Calculations on TcTi$_{15}$Pb$_8$O$_{39}$N (Cm) (gap: HSE06, wavelength: 589, thickness: 500) with r2SCAN with spin-orbit coupling, by independent particles and with the shift to HSE06's gap, where absorption reaches 1 per μm yield an optical absorption edge (taken at α = 1 μm⁻¹, SOC included) of 2.53 eV. With r2SCAN with spin-orbit coupling, by independent particles and with the shift to HSE06's gap, where absorption reaches 1 per μm, we obtain for Ba7Hf4O13(O2)2 (C2/c) (gap: HSE06, wavelength: 589, thickness: 500) (remark: by direct transitions alone, 0.73 eV above the indirect gap) an optical absorption edge (taken at α = 1 μm⁻¹, SOC included) of 5.51 eV. Calculations on BiTeSe (C2/m) (gap: HSE06, wavelength: 589, thickness: 500) with r2SCAN with spin-orbit coupling, by independent particles and with the shift to HSE06's gap, where absorption reaches 1 per μm yield an optical absorption edge (taken at α = 1 μm⁻¹, SOC included) of 0.55 eV. Calculations on Sc$_3$Bi$_2$SbO$_{12}$ (P2/c) (gap: HSE06, wavelength: 589, thickness: 500) with r2SCAN with spin-orbit coupling, by independent particles and with the shift to HSE06's gap, where absorption reaches 1 per μm yield an optical absorption edge (taken at α = 1 μm⁻¹, SOC included) of 3.07 eV.